DFT results

PBE0-D3(BJ) gives gaseous Sr(acac)2 (acac: acetylacetonato) a R(Sr-O), central atom-ligand of 2.374 angstrom, a partial charge on the central Sr from IAO population analysis of 1.84 e and a q_Bader(Sr), central atom of 1.71 e.